Simulation summary

PBEsol on HSE06 geometries run on all-amorphous Al2O3-on-InGaZnO4 stack, Fe on Ga's site with added H (charge +1; spin moment 5 μB; 1.6 Å into the amorphous InGaZnO4 from the interface; nearest its centre are Zn at 1.5 Å, O at 1.6 Å and O at 2.0 Å) in a stack (remark: atoms' shifts narrowly missed their lab check; one small model of the interface) finished: initial-state Ga 2p binding energy shift due to the defect, for a single atom 3.9 Å from the defect centre = 0.33 eV, defect-induced O 1s XPS binding energy shift in the initial-state approximation for the one atom of the lower-valued of 2 types located 4.0 Å from the center of the defect = 0.07 eV, defect-induced initial-state O 1s binding-energy shift for one atom 4.0 Å from the defect center (higher-valued of 2 site types at that distance) = 0.30 eV, initial-state O 1s binding energy shift due to the defect, for a single atom 4.4 Å from the defect centre = 0.22 eV, initial-state Ga 2p binding energy shift due to the defect, for a single atom 4.9 Å from the defect centre = 0.29 eV
PBEsol on HSE06 geometries run on amorphous HfO2 on amorphous InGaZnO4, O vacancy (charge +2; 2.4 Å into the amorphous InGaZnO4 from the interface; nearest its centre are O at 2.1 Å, In at 2.2 Å and O at 2.4 Å) in a stack (remark: atoms' shifts narrowly missed their lab check; one small model of the interface; includes a wider rearrangement of the stack; atoms move off their sites) finished: initial-state Ga 2p binding energy shift due to the defect, for a single atom 3.4 Å from the defect centre = 0.48 eV, defect-induced O 1s XPS binding energy shift in the initial-state approximation for the one atom of the lower-valued of 2 types located 3.5 Å from the center of the defect = -0.31 eV, defect-induced initial-state O 1s binding-energy shift for one atom 3.5 Å from the defect center (higher-valued of 2 site types at that distance) = -0.20 eV, initial-state Ga 2p binding energy shift due to the defect, for a single atom 3.5 Å from the defect centre = 0.23 eV, initial-state In 3d binding energy shift due to the defect, for a single atom 3.6 Å from the defect centre = -0.08 eV, initial-state Zn 2p binding energy shift due to the defect, for a single atom 3.6 Å from the defect centre = 0.46 eV
PBEsol on HSE06 geometries run on all-amorphous Al2O3-on-InGa3Zn2O8 stack, N on O's site with added H (charge +6; 1.6 Å into the amorphous InGa3Zn2O8 from the interface; nearest its centre are O at 1.2 Å, N at 1.7 Å and H at 1.7 Å) in a stack (remark: atoms' shifts narrowly missed their lab check; one small model of the interface; includes a wider rearrangement of the stack; an unsure alignment) finished: initial-state Ga 2p binding energy shift due to the defect, for a single atom 3.0 Å from the defect centre = 0.75 eV, initial-state Ga 2p binding energy shift due to the defect, for a single atom 3.3 Å from the defect centre = 0.79 eV, initial-state O 1s binding energy shift due to the defect, for a single atom 3.6 Å from the defect centre = 0.78 eV, initial-state In 3d binding energy shift due to the defect, for a single atom 3.6 Å from the defect centre = 0.59 eV, initial-state Zn 2p binding energy shift due to the defect, for a single atom 3.6 Å from the defect centre = 1.13 eV, defect-induced O 1s XPS binding energy shift in the initial-state approximation for the one atom of the lower-valued of 2 types located 4.0 Å from the center of the defect = 0.51 eV